[r²SCAN] Sc5AgAu4 in P4/mmm: elastic constant (C11) = 147 GPa, elastic constant (C12) = 91.8 GPa, elastic constant (C13) = 91.4 GPa, elastic constant (C33) = 145 GPa, elastic constant (C44) = 53.3 GPa, elastic constant (C66) = 53.3 GPa
[r2SCAN+rVV10] Cs₂SnSe₃ in C2/m, No. 12: elastic constant (C11) = 23.2 GPa, elastic constant (C12) = 3.6 GPa, elastic constant (C13) = 12.0 GPa, elastic constant (C22) = 35.9 GPa, elastic constant (C23) = 6.2 GPa, elastic constant (C33) = 36.1 GPa